DFT results

Q: What does DFT (r2SCAN) give for tetragonal ordered Cd0.2Zn0.8O (space group I-4m2)?
A: The bulk modulus B is 140 GPa.

Task: estimate the DFT (r2SCAN) result for ε-AuSn2.
Answer: bulk modulus B 67 GPa